Task: estimate the r²SCAN+D3(BJ) result for a neutral Te vacancy (site 2 of 2) in triclinic Sn2S3Te [P1] (supercell of 24 atoms).
Answer: density of electronic states g(E) within roughly 0.4 eV on either side of the Fermi level 0.140 states/eV per atom

Task: estimate the r2SCAN result for a neutral H interstitial in Sr2SnSb2 [P4/mbm] (30-atom cell).
Answer: density of electronic states g(E) within roughly 0.4 eV on either side of the Fermi level 0.473 states/eV per atom

Q: What does PBEsol give for CuAg5Sn2Sb2 [Pm]?
A: The density of electronic states g(E) within roughly 0.4 eV on either side of the Fermi level is 0.378 states/eV per atom, the highest Γ-point phonon frequency of the simulation cell is 164.7 cm⁻¹ and the energy relative to the composition-weighted average of Ag3SnSb and Cu3SnSb in their P21/m forms is 5.796 meV/atom.

Task: estimate the r²SCAN+rVV10 result for a neutral Ru vacancy in tetragonal SrRuZnP [P4/nmm] (supercell of 32 atoms).
Answer: density of electronic states g(E) within roughly 0.4 eV on either side of the Fermi level 0.419 states/eV per atom

Task: estimate the PBEsol result for substitutional Mn on the Ru site (site 1 of 2) in monoclinic Ba4LaRu3O12 [C2/m] (1 in every 6 substituted).
Answer: density of electronic states g(E) within roughly 0.4 eV on either side of the Fermi level 0.378 states/eV per atom, spin polarization near the Fermi level -19.84 %, total spin magnetic moment of the cell 10.98 μ_B and largest local magnetic moment (spin contribution) 2.381 μ_B

Q: What does r2SCAN give for trigonal Ta10Ga6N [P-31m] (remark: doubtful: the average over energy may be far from the value at the Fermi level itself, and can even change the other way)?
A: The density of electronic states g(E) within roughly 0.4 eV on either side of the Fermi level is 0.371 states/eV per atom.

Task: estimate the PBEsol result for substitutional As on the S site (2-fold site) in triclinic Au5BiS4 [P-1] (1 in every 12 substituted).
Answer: density of electronic states g(E) within roughly 0.4 eV on either side of the Fermi level 0.237 states/eV per atom

Q: What does r²SCAN+rVV10 give for the neutral O interstitial in tetragonal SrZr2Pt2 [I4/mmm] (supercell of 25 atoms)?
A: The density of electronic states g(E) within roughly 0.4 eV on either side of the Fermi level is 0.518 states/eV per atom.

Q: What does TM give for Yb3GdCu8 [P-4m2] (remark: 4f moments left out)?
A: The density of electronic states g(E) within roughly 0.4 eV on either side of the Fermi level is 0.622 states/eV per atom, the spin polarization near the Fermi level is -3.74 % and the largest local magnetic moment (spin contribution) is 6.858 μ_B.

Q: What does r2SCAN give for a neutral N interstitial in NaTi2O4 [Fd-3m] (28-atom cell)?
A: The density of electronic states g(E) within roughly 0.4 eV on either side of the Fermi level is 0.319 states/eV per atom.

Q: What does vdW-DF3-opt1 give for orthorhombic Zr4TiZn [Cmmm]?
A: The density of electronic states g(E) within roughly 0.4 eV on either side of the Fermi level is 1.347 states/eV per atom.

Q: What does r²SCAN+SOC give for a neutral Cu vacancy (site 2 of 3) in monoclinic Ca2YCu9 [C2/m] (supercell of 36 atoms)?
A: The density of electronic states g(E) within roughly 0.4 eV on either side of the Fermi level is 0.503 states/eV per atom.

Task: estimate the HSE12 result for substitutional Ag on the Cu site (site 1 of 4) in monoclinic Mg3YCu8 [Cm] (1 in every 24 substituted).
Answer: density of electronic states g(E) within roughly 0.4 eV on either side of the Fermi level 0.360 states/eV per atom

Task: estimate the vdW-DF-cx result for orthorhombic Zr2TeSe [Pmc21].
Answer: density of electronic states g(E) within roughly 0.4 eV on either side of the Fermi level 0.431 states/eV per atom

Q: What does r²SCAN+SOC give for cubic Rh6SnSb [Fm-3m]?
A: The density of electronic states g(E) within roughly 0.4 eV on either side of the Fermi level is 0.900 states/eV per atom.

Task: estimate the HSE06 result for substitutional Al on the Ge site in hexagonal CrCoGe [P63/mmc] (1 in every 12 substituted).
Answer: density of electronic states g(E) within roughly 0.4 eV on either side of the Fermi level 0.374 states/eV per atom, spin polarization near the Fermi level 4.52 %, total spin magnetic moment of the cell 55.02 μ_B and largest local magnetic moment (spin contribution) 3.519 μ_B